DFT-r2SCAN gives a (110)-oriented surface of orthorhombic Al4Co in Cmmm, orthorhombic (spin-restricted) a surface energy σ of 1.39 J m-2.

HSE06+D3 predicts that monoclinic Cs3BP2 in C2/c, monoclinic has a calculated minimum direct energy gap of 2.58 eV, a calculated band gap including spin-orbit coupling of 2.53 eV, a calculated density of 3.78 g/cm³ and a signed distance to the hull of all other phases (positive above) of -83 meV atom⁻¹. Experimentally, Cs3BP2 (monoclinic) has a density of 3.548 g/cm³ (single crystal, X-ray density).

DFT-r2SCAN predicts that a (101)-oriented surface of orthorhombic WYC2 in Pnma, orthorhombic has a surface energy σ of 1.90 J m-2.

DFT-r2SCAN predicts that MgNi2Sb in Fm-3m has a rigidity modulus of 47 GPa and a Young's modulus of 125 GPa.

DFT-r2SCAN gives a (11-20)-oriented surface of trigonal Al4Fe3Tc2 in P-3m1, trigonal an E_vac − E_F of 4.72 eV.

DFT-r2SCAN gives orthorhombic GaZr3C in Cmcm, orthorhombic a rigidity modulus of 94 GPa and a Young's modulus of 230 GPa.

DFT-r2SCAN gives orthorhombic Ir5Cr in Cmmm, orthorhombic a bulk modulus B_0 of 327 GPa.

r²SCAN+rVV10 gives orthorhombic ZnMg2Se2S in Cmc2_1, orthorhombic a rigidity modulus of 21 GPa and a Young's modulus of 56 GPa.

r²SCAN+U predicts that MoO3 in P-62m has a calculated density of 1.33 g/cm³ and a signed distance to the hull of all other phases (positive above) of 233 meV atom⁻¹. Measurements on MoO3 (orthorhombic, Pnma) find a density of 4.692 g/cm³.

r²SCAN+U+rVV10 predicts that rhombohedral MoSc3O6 in R-3, rhombohedral has a maximum atomic magnetic moment μ_max of 1.73 μ_B, a magnetisation μ_0M of 0.00 T and a ferromagnetic stabilization energy relative to the lowest competing magnetic order of -2 meV per magnetic atom.

DFT-r2SCAN predicts that hexagonal Ti3CdN2 in P6_3/mmc, hexagonal has a rigidity modulus of 107 GPa and a Young's modulus of 264 GPa.

r²SCAN+rVV10 gives a (010)-oriented surface of orthorhombic Ag2SrGeS4 in I222, orthorhombic a surface energy σ of 0.45 J m-2.

DFT-r2SCAN predicts that the (110) surface of Tb2TiAl9 in P4/mmm has an E_vac − E_F of 3.78 eV.

G₀W₀@r²SCAN gives monoclinic tristrontium tungstate (Sr3WO6) in P2_1/c, monoclinic a calculated QP gap at the G0W0 level of 5.14 eV.

DFT-r2SCAN predicts that Ta3Ga in P42/n has a ΔE_f of -0.19 eV/atom.

DFT-r2SCAN gives hexagonal SnRbIO6 in P6_322, hexagonal a calculated density of 4.61 g/cm³, a signed distance to the hull of all other phases (positive above) of 25 meV atom⁻¹ and an energy of cohesion of 3.63 eV/atom.

DFT-r2SCAN predicts that orthorhombic Cu5Pd5Sm2 in Cmmm, orthorhombic has an average volume per atom of 16.4 A^3/atom.

r²SCAN+rVV10 gives triclinic Ba4Ge2Te5Se3 in P1, triclinic a calculated density of 5.32 g/cm³, a signed distance to the hull of all other phases (positive above) of 14 meV atom⁻¹ and an energy of cohesion of 4.07 eV/atom.

r²SCAN+rVV10 gives orthorhombic AlCdSbTe in Pca2_1, orthorhombic a rigidity modulus of 21 GPa and a Young's modulus of 55 GPa.

r²SCAN+rVV10 predicts that tetragonal barium peroxide has a calculated density of 5.74 g/cm³, a signed distance to the hull of all other phases (positive above) of -218 meV atom⁻¹ and an energy of cohesion of 4.81 eV/atom. When it is measured, the density is 5.43 g/cm³ (tetragonal).

DFT-r2SCAN predicts that monoclinic Ba2CaB2O6 in C2/m, monoclinic has a rigidity modulus of 38 GPa and a Young's modulus of 99 GPa.

r²SCAN+rVV10 gives hexagonal InPtLa in P-62m, hexagonal a ΔE_f of -1.09 eV/atom.

DFT-r2SCAN gives a neutral Pt vacancy in Pr7Pt3 in P63mc (remark: 4f moments left out) a vacancy-induced Δμ_tot of 0.98 μ_B.

DFT-r2SCAN predicts that tetragonal ZrTm4N5 in I4/m, tetragonal has a ΔE_f of -2.12 eV/atom.

DFT-r2SCAN predicts that a (210)-oriented surface of cubic ReNb2Hf in Fm-3m, cubic has a surface energy σ of 2.49 J m-2.

DFT-r2SCAN predicts that a (112)-oriented surface of tetragonal SnBaCl2F2 in P4mm, tetragonal (remark: perhaps lowered by a distortion) has a surface energy σ of 0.26 J m-2.

DFT-r2SCAN gives a (010)-oriented surface of orthorhombic Ta2HfC2 in Immm, orthorhombic an E_vac − E_F of 3.88 eV.

DFT-r2SCAN predicts that the (10-11) surface of TiNi3-type ThPd3 in P63/mmc has a surface energy σ of 1.50 J m-2.

G0W0 with the Bethe-Salpeter equation (from r²SCAN) predicts that monoclinic zirconium molybdate in C2/c, monoclinic has an energy of the lowest-lying direct excitonic state at the G₀W₀+BSE level of 3.96 eV and a calculated electron–hole binding energy counted in the optical gap E_opt of 1.04 eV.

a learned potential, harmonic, on a structure that the potential relaxed and DFT didn't predicts that rhombohedral WAl31O48 in R3, rhombohedral (element: W) has a wavenumber of the lowest-lying q = 0 optical phonon computed with an ML potential (negative for an unstable mode) of 147 1/cm, a highest Γ-point phonon frequency without LO-TO splitting (machine-learning potential) of 857 1/cm, a phonon ω_min over cell-doubling q (ML potential, < 0 if imaginary) of 104 1/cm, a wavenumber of the largest imaginary mode from a machine-learned force field (written as negative, 0 if absent) of 0 1/cm, a highest phonon frequency from a machine-learned interatomic potential of 887 1/cm and an average phonon frequency from a machine-learning interatomic potential of 502 1/cm.

DFT-r2SCAN predicts that monoclinic GaCoFe3 in Cm, monoclinic has a calculated density of 8.23 g/cm³, a signed distance to the hull of all other phases (positive above) of 57 meV atom⁻¹, an energy of cohesion of 4.43 eV/atom and an electronic density of states at the Fermi level N(E_F) of 0.44 per eV per atom.

DFT-HSE06 gives CuPt-ordered Ga0.5Al0.5As a formation energy E_f of the most favorable swap defect between two different elements of 0.01 eV.